Simulation summary

| formula | functional | remark | migration barrier of the pair of substitutional Th and a vacancy on Ir sites [eV] |
|---|---|---|---|
| volume diffusion of thorium in iridium | rev-vdW-DF2 | the same calculation in r2SCAN missed its lab check | 2.44 |